{"compound": "Bi2MgTe4", "space_group": "R-3m", "method": "rVV10", "incompressibility [GPa]": 35}
{"compound": "PbSSeSn", "space_group": "R3m", "method": "GGA-PBEsol", "incompressibility [GPa]": 57}
{"compound": "CaIn4MgNi2", "space_group": "Amm2", "method": "PET-OMat-S (machine-learned potential)", "incompressibility [GPa]": 63}
{"compound": "Ge2Nb2Ti", "space_group": "P4/mbm", "method": "PET-MAD-S 1.6 (machine-learned potential)", "incompressibility [GPa]": 146}
{"compound": "AgGaHg2S2Se2", "space_group": "Cm", "method": "r²SCAN", "incompressibility [GPa]": 46}
{"compound": "CaAg2Zn2", "space_group": "I4/mmm", "method": "PET-MAD-S 1.6 (machine-learned potential)", "incompressibility [GPa]": 56}
{"compound": "Co2Sc2Si", "space_group": "C2/c", "method": "MACE-MPA-0 (machine-learned potential)", "incompressibility [GPa]": 115}
{"compound": "VFe4Pt5", "space_group": "P4/mmm", "method": "GGA-PBEsol", "incompressibility [GPa]": 236}